## near-interfacial H_i defect in an a-SiO2/a-InGaZnO4 stack, depth of 1.9 Å in amorphous InGaZnO4 from interface 2, 1 O neighbor(s) in charge state +1, 1 Zn neighbor(s) in charge state -1
r2SCAN results
remark: one site in one model; one charge is only metastable; the H stays a proton, with its electrons on the stack's own atoms; the same calculation in HSE06 missed its lab check
thermodynamic transition level ε(+1/0) relative to the valence band maximum of amorphous InGaZnO4: 3.03 eV

## N on O's site near the interface of amorphous Al2O3 on amorphous InGaZnO4, 2.5 Å into the amorphous InGaZnO4 from interface 1
TASK results
remark: one site in one model; a metastable level in HSE06; the glass itself may hold the carrier; the same calculation in HSE06 missed its lab check
thermodynamic transition level ε(0/-1) relative to the valence band maximum of amorphous InGaZnO4: 0.75 eV